MgScCuZn in P$\bar{4}$3m | DFT (LDA) | DOS within ~0.4 eV of E$_F$ 0.588 states/eV per atom
ScTi$_5$Fe$_4$Cu$_2$ in I4/mmm | DFT-PBEsol | ΔH$_f$ -0.28 eV/atom
ZrCuSi in P6$_3$/mmc | HSE12s | bulk modulus B$_0$ 147 GPa
SrH$_2$F$_4$ in Fddd | PET-MAD-S 1.6 (machine-learned potential) | lowest zone-centre optic mode frequency (negative when imaginary) 53.66 cm⁻¹